Calculated properties

crystal & symmetry & system & method & remark & result & experimental value \\
\hline
orthorhombic AlAsGa4P4 & #44 & - & r²SCAN & - & atomic volume 21 Å³/atom & - \\
cubic PbS2 & #205 & - & r²SCAN & - & atomic volume 28 Å³/atom & - \\
trigonal AlAuHfNi (10-10) & #164 & 7.3 Å thick film & r²SCAN & - & workfunction 4.1 eV & - \\
monoclinic BaIrO3 & #15 & Lu_Ba (10-fold site), substituted fraction x = 1/6 & r²SCAN & - & DOS within ~0.4 eV of E_F 0.555 states/eV per atom & - \\
orthorhombic NbRh & #51 & Hf_Nb (site 2 of 2), substituted fraction x = 1/12 & r²SCAN & - & unit-cell edge length a 13.71 angstrom; unit-cell parameter b 2.861 angstrom; unit cell dimension c 4.828 angstrom; ⟨d⟩ from the doped site to its 12 NNs 2.840 angstrom; relative change in volume per atom 0.841 % & - \\
Mg4Rh5Ge & P4/mmm & - & PBEsol & without LO-TO splitting & highest optical phonon frequency at Γ 332 cm^-1 & - \\
hexagonal LaPPd & #194 & Ca_La, substituted fraction x = 1/8 & r²SCAN & - & unit-cell edge length a 4.258 angstrom; ⟨d⟩ from the doped site to its 12 NNs 3.162 angstrom; relative change in volume per atom -0.756 % & - \\
stannite Cu2GeSe4Zn & #121 & Sn_Zn, substituted fraction x = 1/4 & LDA & doubtful: it includes the strain energy of another functional's geometry & substitution energy 1.6 eV & - \\
tetragonal MnPt2Zr (100) & #139 & 8.0 Å thick film & HSE06 & doubtful: it includes the strain energy of another functional's geometry & surface energy σ 1.7 J/m^2 & - \\
orthorhombic Br3CdTl (010) & #62 & 6.1 Å thick film & HISS & - & calculated energy gap 4.8 eV & - \\
tetragonal PbSr3Te4 & #123 & - & PBEsol & without LO-TO splitting & highest optical phonon frequency at Γ 131 cm^-1 & - \\
YAu8Al4 & P-1 & neutral Y-on-Au antisite (next to 4 Al, 5 Au and 1 Y), 26-atom cell & r²SCAN & - & DOS within ~0.4 eV of E_F 0.302 states/eV per atom & - \\
ZrTa8Nb2 & - & (001) film, about 7 Å thick (on the ordered crystal's own axes), with Hf for the outermost Ta & HISS & - & calculated energy gap 0.0 eV & - \\
Ba5Ca & Amm2 & (010) surface, 8.5 Å film & LDA & - & DOS within ~0.2 eV of E_F 0.998 states/eV per atom & - \\
rhombohedral O3SrTi (10-11) & #148 & 8.9 Å thick film & HSE06 & - & calculated E_g (direct) 4.673 eV & bulk O3SrTi (cubic perovskite): smallest direct gap 3.75 eV (Γ-Γ) \\
hexagonal IrPZr (10-10) & #189 & 11.0 Å thick film & PBEsol & - & workfunction 3.4 eV & - \\
rhombohedral TiW3 & #166 & - & PET-MAD-S 1.6 (machine-learned potential) & - & formation energy from the elements -0.1 eV/atom & - \\
tetragonal Pd3Pt5 (110) & #123 & 9.8 Å thick film & r²SCAN & - & workfunction 5.4 eV & - \\
tetragonal Ge2O7Y2 & - & - & r²SCAN & - & G_H 60.99 GPa; VRH-averaged elastic modulus E 160.8 GPa; elastic constant C11 263.9 GPa; elastic constant C12 92.55 GPa; elastic constant C13 83.73 GPa; elastic constant C33 279.1 GPa & - \\
CrB-type SiY & - & Zr_Y, substituted fraction x = 1/16 & PBEsol & - & DOS within ~0.4 eV of E_F 0.533 states/eV per atom & - \\
orthorhombic K3NbSe2Te2 (110) & #42 & 8.1 Å thick film & HISS & - & electron affinity 3.3 eV & - \\
trigonal Al3NbRu6Ti2 (10-10) & #164 & 7.4 Å thick film & r²SCAN+SOC & - & DOS within ~0.2 eV of E_F 0.676 states/eV per atom & - \\
tetragonal BaMg2Sb2 & #139 & - & r²SCAN & - & unit-cell edge length a 4.574 angstrom; unit cell dimension c 14.82 angstrom & - \\
Chevrel-phase Mo6S8Y & #148 & neutral V_S (next to 4 Mo), 30-atom host supercell & HSE06 & - & DOS within ~0.4 eV of E_F 0.238 states/eV per atom & - \\
rhombohedral Ge3Nb5Ti & #146 & - & PBEsol & - & unit-cell edge length a 5.713 angstrom; unit cell dimension c 16.83 angstrom; density 7.649 g/cm³; average nearest-neighbor distance ⟨d_NN⟩ 2.602 angstrom; mean interatomic distance between niobium and its 6 nearest neighbouring atoms 2.700 angstrom & - \\
tetragonal Cu4Pd5W (110) & #123 & 3.9 Å thick film & PET-MAD-S 1.6 (machine-learned potential) & - & surface energy σ 1.9 J/m^2 & - \\
tetragonal Ca2LaMg3 & #123 & neutral V_Ca, 72-atom host supercell & r²SCAN & - & mean outward relaxation of the nearest neighbours around the defect -0.449 angstrom; largest atomic shift in the host crystal 0.453 angstrom & - \\
tetragonal CuO & #131 & Sb_Cu, substituted fraction x = 1/16 & optB88-vdW & doubtful: the cells may be in different spin or electronic states, so their differences needn't come from the stated change & DOS within ~0.4 eV of E_F 0.580 states/eV per atom & - \\
La3CSb & Pm-3m & - & r²SCAN & - & unit-cell edge length a 5.187 angstrom & - \\
Mg3Pb3S4Se2 & C2 & neutral Mg vacancy (next to 2 S and 2 Se), 36-atom cell, from the pure elements & r²SCAN & - & formation energy 4.0 eV & - \\
tetragonal MgN2Zr (110) & #141 & 4.7 Å thick film & mTASK & - & electron affinity 1.7 eV & - \\
tetragonal Ba2Ga3Ge4In & #115 & neutral V_Ge (site 3 of 3), 30-atom simulation cell, with respect to the elemental phases & PET-MAD-S 1.6 (machine-learned potential) & - & formation energy 0.8 eV & - \\